DFT results

Co on W's site in 2H-WSe2 (space group P63/mmc) was studied in DD-RSH-CAM, where its distance between Co and its nearest neighbor Se in the 0 charge state equals 2.55 Å, its Co dopant offset from the lattice site at q = 0 equals 0.08 Å, its distance between Co and its nearest neighbor Se in the -1 charge state equals 2.52 Å, its Co dopant offset from the lattice site at q = -1 equals 0.04 Å, its distance between Co and its nearest neighbor Se in the -2 charge state equals 2.54 Å and its Co dopant offset from the lattice site at q = -2 equals 0.03 Å.